First-principles data

Q: What does r²SCAN+rVV10 give for the etch step CH3F(g) → CH3 (on 3 Cu) + F (on 3 Cu) (CH3F breaking its C-F bond) on bare Cu(111) surface (A = 0.88 nm² per surface cell) (remark: not checked against measurements)?
A: The forward activation barrier starting from the adsorbed reactant is 1.27 eV, the saddle-point energy relative to the separated reactants is 0.99 eV, the backward reaction barrier is 1.93 eV and the max_(i<j) (E$_{j}$ − E$_{i}$) along the reaction path is 1.27 eV.

Task: estimate the PBE0-D3(BJ)//ωB97X-D3(BJ) result for the gas-phase electron-impact dissociative ionization IBr + e⁻ → Br⁺ + I + 2e⁻ (remark: not checked against measurements).
Answer: 0 K thermochemical threshold energy 13.55 eV

Q: What does r2SCAN give for an In atom (bonded to 6 O; 3.47 Å from the defect) at interstitial H (charge +1; as a hydroxyl; nearest metals Ga at 2.3 Å, Ga at 2.5 Å, Ga at 2.6 Å, In at 2.7 Å and In at 3.5 Å) in a-In–Ga–Zn–O with cation ratio In:Ga:Zn = 2:2:1 (remark: such values missed their lab check, which had only other elements; a learned potential made the glass; includes a lasting rearrangement of the glass)?
A: The ¹¹⁵In quadrupolar coupling constant C_Q is -201 MHz and the asymmetry parameter of the nuclear quadrupole interaction is 0.53.

Q: What does rev-vdW-DF2//r²SCAN+rVV10 give for the etch step (*O)3Si(CH3) + HF(g) → (*O)2SiF(CH3) + *OH (HF breaking the Si-O back bond) on α-cristobalite SiO$_{2}$(101) slab terminated by 4.9 single Si–OH groups per nm² of surface (1.63 nm² slab model) (remark: not checked against measurements)?
A: The energy of adsorption before reaction (negative = favourable) is -0.58 eV, the E(product) − E(separated reactants) is 0.58 eV and the energy change on forming the product from the separated reactants at the most favourable site identified is -0.37 eV.

Q: What does HSE06 on r²SCAN geometries give for a Zn atom (bonded to 4 O at 1.92 to 2.06 Å) in amorphous Ga-Zn oxide (Ga:Zn = 1:5) (defect-free, quenched sample 1) (remark: such values missed their lab check; a learned potential made the glass)?
A: The ⁶⁷Zn NQCC (C_Q) is 23.7 MHz.

Task: estimate the scalar-relativistic r²SCAN result for the isolated neutral Be–W diatomic system (lowest electronic state found, classical scattering, repulsive part of the potential, Be projectile on a stationary W target, lab-frame energy) (remark: not checked against measurements).
Answer: nuclear contribution to the stopping cross section at 105 eV 22.0 eV Å², nuclear contribution to the stopping cross section at 315 eV 37.2 eV Å², nuclear contribution to the stopping cross section at 1049 eV 58.0 eV Å² and nuclear contribution to the stopping cross section at 3147 eV 76.8 eV Å²

Task: estimate the r2SCAN result for a Ga atom (bonded to 4 O; 2.77 Å from the defect) at an O vacancy holding one H (charge +1; as H on metal; the missing O was bonded to 1 In, 1 Ga and 1 Zn; nearest metals In at 1.7 Å, Ga at 2.1 Å, Zn at 2.2 Å, Zn at 2.8 Å and Ga at 3.0 Å) in a-InGaZnO$_{4}$ (cooling rate 3 K/ps) (remark: not checked against measurements; a learned potential made the glass; without the cell's charged background, about 0.2 eV higher per unit of positive charge; with the core hole its sign may differ).
Answer: initial-state ΔBE(Ga 1s) vs. the Ga mean in the defect-free film 0.31 eV and initial-state Ga 1s core-level shift (CLS) from the same atom's binding energy in the pristine structure 0.04 eV

Q: What does transition-state theory with Eckart tunneling on ωB97M-V//ωB97X-D3(BJ) give for the homogeneous gas reaction WO$_{2}$Cl$_{2}$ + Si$_{2}$H$_{6}$ → WO(SiH$_{3}$O)(SiH$_{3}$)Cl$_{2}$ (addition route) (remark: not checked against measurements; may be far slower at low pressure)?
A: The log10 k$_{HPL}$ at 100 °C (k in cm³/molecule/s) is -31.2, the log10 k$_{HPL}$ at 200 °C (k in cm³/molecule/s) is -27.8, the log10 k$_{HPL}$ at 300 °C (k in cm³/molecule/s) is -25.5 and the log10 k$_{HPL}$ at 400 °C (k in cm³/molecule/s) is -23.9.